Calculated properties

- Sn2Nb2ZrHf [I4mm], Al dopant on a Sn site (next to 4 Hf, 4 Nb and 1 Zr), 1 out of 10: DFT (PBEsol) substitution energy 0.35 eV
- InZr5 [P-62m], Hf dopant on a Zr site (next to 2 In and 10 Zr), 1 out of 30: MACE-MPA-0 (machine-learned potential) substitution energy 0.05 eV
- AlB2N3 [Pm], S dopant on a N site (site 4 of 6), 1 out of 36: DFT-LDA (remark: doubtful: it includes the strain energy of another functional's geometry) substitution energy 5.10 eV
- MoWC2 [Imm2], Si dopant on a C site (next to 4 Mo and 2 W), 1 out of 16: HSE06 hybrid DFT substitution energy 3.14 eV
- Ga2Ba6O [P2_1/c], Cs dopant on a Ba site (site 1 of 3), 1 out of 24: optB88-vdW (remark: doubtful: it includes the strain energy of another functional's geometry) substitution energy 0.85 eV
- AgAlTe2 [I-42d], V substituting for Ag, 1 in 8: MACE-MPA-0 (machine-learned potential) substitution energy 1.46 eV
- Pb3Sr5F [Fmmm], Sb dopant on a Pb site (9-fold site), 1 out of 12: HSE06 hybrid DFT substitution energy -1.48 eV
- Ti8N3O [C2/m], P dopant on a N site (site 1 of 2), 1 out of 9: PET-OMat-S (machine-learned potential) substitution energy 2.65 eV
- Pd3Ta [P2_1/m], Ni dopant on a Pd site (site 4 of 4), 1 out of 24: WC (remark: doubtful: it includes the strain energy of another functional's geometry) substitution energy 0.39 eV
- AlFe4Si3 [P4/mmm], In dopant on an Al site, 1 out of 4: PET-OMat-S (machine-learned potential) substitution energy 3.02 eV
- B2 GaCo [Pm-3m], Ge dopant on a Co site, 1 out of 16: r2SCAN+rVV10 (remark: doubtful: the cells may be in different spin or electronic states, so their differences needn't come from the stated change) substitution energy 1.87 eV
- GeBi2Te4 [R-3m], Ca dopant on a Bi site, 1 out of 8: r2SCAN meta-GGA (remark: doubtful: it includes the strain energy of another functional's geometry) substitution energy -2.43 eV
- Pb6S5Se [Pmmm], P substituting for S (site 3 of 3), 1 in 10: DFT (PBEsol) substitution energy 1.77 eV
- stannite copper cadmium germanium selenide [I-42m], Hg dopant on a Cd site, 1 out of 5: PET-OMat-S (machine-learned potential) substitution energy 0.79 eV
- Al6NiCo3Ru2 [Pmmm], Ga dopant on an Al site (next to 6 Al, 4 Co, 2 Ni and 2 Ru), 1 out of 12: PET-OMat-S (machine-learned potential) substitution energy 0.66 eV
- RhTiAs [P31m], Mg dopant on a Ti site, 1 out of 9: DFT (PBEsol) substitution energy 1.14 eV
- Co5Hf2B4 [Fmmm], Mn dopant on a Co site (site 1 of 3), 1 out of 15: r2SCAN meta-GGA substitution energy 0.57 eV
- RhIr4Y2B4 [Fmmm], Pd dopant on an Ir site (site 1 of 2), 1 out of 12: DFT (PBEsol) substitution energy 0.63 eV
- L10 NiFe [P4/mmm], Li substituting for Fe, 1 in 16: DFT (PBEsol) substitution energy 0.53 eV
- Cr3Si-type trimolybdenum silicide, Ir dopant on a Mo site, 1 out of 24: HSE06 hybrid DFT substitution energy 0.94 eV
- C11b AlCr2 [I4/mmm], W dopant on a Cr site, 1 out of 18: DFT (PBEsol) substitution energy 0.53 eV
- SrPb3Ti4O12 [Amm2], Al substituting for Pb (site 1 of 3), 1 in 6: r2SCAN+rVV10 (remark: doubtful: it relaxed to a cell whose proportions differ from the given one's by over 8%) substitution energy -1.05 eV
- moncheite (platinum ditelluride), Fe dopant on a Pt site, 1 out of 9: r2SCAN+rVV10 substitution energy 1.18 eV
- magnesium telluride [R3m], Bi dopant on a Te site (site 1 of 3), 1 out of 21: DFT-LDA (remark: doubtful: it includes the strain energy of another functional's geometry) substitution energy 2.74 eV
- Hf5Si4 [P4_12_12], Sb dopant on a Si site (site 1 of 2), 1 out of 16: PET-OMat-S (machine-learned potential) substitution energy 1.37 eV
- D022 vanadium trialuminide [I4/mmm], Be dopant on an Al site (site 2 of 2), 1 out of 27: DFT (PBEsol) substitution energy 0.52 eV
- AgAl [Fd-3m], In substituting for Al, 1 in 16: AM05 (remark: doubtful: it includes the strain energy of another functional's geometry) substitution energy 0.38 eV
- Rh6LaSe8 [R-3], P dopant on a Se site (3-fold site), 1 out of 16: r2SCAN meta-GGA substitution energy 0.10 eV
- GaInCo2Ir2Hf2 [P-4m2], Tl dopant on an In site, 1 out of 4: DFT (PBEsol) substitution energy 1.13 eV
- Zn3Ta [P4/mmm], Ga dopant on a Zn site (next to 4 Ta and 8 Zn), 1 out of 24: BEEF-vdW (remark: doubtful: it includes the strain energy of another functional's geometry) substitution energy 0.25 eV
- B1 indium mononitride, Hg dopant on an In site, 1 out of 16: DFT (PBEsol) substitution energy 2.87 eV
- Ca7Sr [Fm-3m], Zr dopant on a Sr site, 1 out of 4: r2SCAN-L (remark: doubtful: it includes the strain energy of another functional's geometry) substitution energy 1.53 eV